Q: What does r²SCAN+rVV10 give for the reaction O-AlMeCl* + N2H4 → O-AlCl(NHNH2)* + CH4 (co-reactant's ligand exchange; following O-H* + AlMe2Cl → O-AlMeCl* + CH4; the grafted Al is bonded to one O and one OH of the surface) on α-cristobalite SiO2(101) slab with 4.9 single Si–OH groups per square nanometer of surface (1.63 nm² cell) (remark: charges from the smooth valence density)?
A: The Bader charge on the reacting O atom in the transition state is -1.51 e, the Bader charge on the reacting Al atom in the transition state is 2.42 e, the Bader charge on the reacting C atom in the transition state is -0.66 e and the Bader charge on the reacting N atom in the transition state is -1.12 e.